crystal & symmetry & case & method & remark & result \\
\hline
Al1 N3 Sc1 Y1 & P3m1, trigonal & - & PET-OMAD-S (machine-learned potential) & - & lowest optical phonon at the zone centre (negative if imaginary) 142.3 cm⁻¹ \\
S1 Te1 W1 & R3m, rhombohedral & +0.5% (0001) biaxial strain & optB88-vdW & without LO-TO splitting & highest zone-center phonon 379 cm-1 \\
Cd2 Li1 Ru1 & Fm-3m, cubic & in the LiRuGa2 lattice & DFT (PBE) & - & density of states within about 0.2 eV of the Fermi level 0.431 states/eV per atom; mean Fermi velocity 5.576 10⁵ m/s \\
ordered Ge0.125Si0.875 & P-43m, cubic & uniaxially strained by -2% along [111] & Tersoff (force field) & without LO-TO splitting & highest zone-center phonon 542 cm-1 \\
ordered Mg0.5Cd0.5S & R-3m, rhombohedral & -0.75% (0001) biaxial strain & PBE0@PBE & - & calculated band gap 3.0 eV \\
MgGeO3 & C2/m & - & GLLB-SC & - & electron effective mass 0.39 m_e \\
t-HfO2 & - & +3% (001) biaxial strain & AM05 & doubtful & hole mass (harmonic mean over directions) 1.408 m_e \\
Mn4 V1 W1 Zr2 & R-3m, rhombohedral & - & AM05 & doubtful: it includes the strain energy of another functional's geometry & formation energy -0.1 eV/atom \\
C1 Hf1 Mo1 O1 & P3m1, trigonal & - & DFT (PBE) & - & calculated band gap 0.0 eV \\
ordered In0.4Ga0.6As & R3m, rhombohedral & +1% (0001) biaxial strain & PW91 & - & volume 27 Å³/atom \\
SrGa2 & P6/mmm & - & PET-OMat-S (machine-learned potential) & - & volume 26 Å³/atom \\
TiHfCO & R3m & - & SevenNet-l3i5 (machine-learned potential) & - & shear modulus (Hill average) 80.06 GPa; Young's modulus (Hill average) 209.3 GPa; elastic constant C11 317.5 GPa; elastic constant C12 138.7 GPa; elastic constant C13 115.7 GPa; elastic constant C33 265.4 GPa \\
Al2 Ni1 Rh1 & P3m1, trigonal & - & DFT (PBE) & - & formation energy -0.3 eV/atom \\
Hf1 O4 Si1 & Cmmm, orthorhombic & +1.2% (001) biaxial strain & PET-MAD-S 1.6 (machine-learned potential) & - & energy relative to the unstrained cell 4.426 meV/atom; mean in-plane stress, positive in tension 5.700 GPa \\
Hf3 O8 Sn1 & Amm2, orthorhombic & +1.2% (001) biaxial strain & PET-MAD-S 1.6+D3(BJ) (machine-learned potential) & - & volume 11 Å³/atom \\
Cd1 Cu2 Se4 Si1 & I-4, tetragonal & -1.2% (001) biaxial strain & DFT (PBEsol) & - & hole mass (harmonic mean over directions) 0.159 m_e; energy relative to the unstrained cell 1.463 meV/atom; mean in-plane stress, positive in tension -0.851 GPa \\